Calculated properties

NbW3S6Se2 in #156, neutral vacant tungsten site (VW) (site 3 of 3), 48-atom cell, chemical potentials of the pure elements by r2SCAN+D3(BJ) => formation energy 5.6 eV
Cu2CdGeS4 in I-42m by MACE-MPA-0 (machine-learned potential) => shear modulus (Hill average) 24.69 GPa, Young's modulus (Hill average) 65.69 GPa, elastic constant C11 89.88 GPa, elastic constant C12 59.63 GPa, elastic constant C13 52.70 GPa, elastic constant C33 75.90 GPa